DFT results

crystal  functional  Zr-C separation at the saddle point for the dissociating bond [Å]  d_TS(C-H), forming bond [Å]  rigid-slab imaginary frequency at the first-order saddle point, given as a positive number [cm^-1]  net adsorbate charge at the transition state from Bader analysis [e]  E_ZPE(TS) − E_ZPE(IS) [eV]
the reaction Zr(CH3CH(CH2)CH3)Cl3* + H* → ZrCl3* + CH3CH(CH3)CH3* on Al-terminated D023-ZrAl3(110)  rev-vdW-DF2  2.42  1.53  859  -1.48  -0.01